DFT results

HgTe (F-43m), +1% biaxial strain in the (110) plane by DFT (PBEsol) → elastic strain energy 1.347 meV atom⁻¹, average of the two in-plane principal stresses (tension taken as positive) 0.647 GPa
CdSnO3 (P21/m), -2.25% uniaxial strain along [010], other dimensions held by MACE-MPA-0 (machine-learned potential) → elastic strain energy 4.515 meV atom⁻¹, uniaxial stress σ (positive in tension) -4.236 GPa
NaCl-type InTe, strained +3% in shear between [001] and [110] by SevenNet-l3i5 (machine-learned potential) → elastic strain energy 1.070 meV atom⁻¹, shear stress 0.368 GPa
K2BaMo2O8 (R-3m), -1% uniaxial strain along [1-100] by DFT (PBEsol) → elastic strain energy 0.191 meV atom⁻¹, uniaxial stress σ (positive in tension) -0.362 GPa
Ga2BAs3 (I-4m2), -1.5% biaxial strain in the (001) plane by PBEsol+D3(BJ) → elastic strain energy 4.291 meV atom⁻¹, average of the two in-plane principal stresses (tension taken as positive) -2.428 GPa
InAlPSb (R3m), -1.2% biaxial strain in the (0001) plane by PET-MAD-S 1.6 (machine-learned potential) → elastic strain energy 2.548 meV atom⁻¹, average of the two in-plane principal stresses (tension taken as positive) -1.281 GPa
GaAl2N3 (Immm), -0.75% (010) biaxial strain by DFT (PBEsol) → elastic strain energy 1.509 meV atom⁻¹, average of the two in-plane principal stresses (tension taken as positive) -3.442 GPa
ferroelectric LiTaO3, -0.8% (10-10) biaxial strain by PET-MAD-S 1.6 (machine-learned potential) → elastic strain energy 1.285 meV atom⁻¹, average of the two in-plane principal stresses (tension taken as positive) -2.436 GPa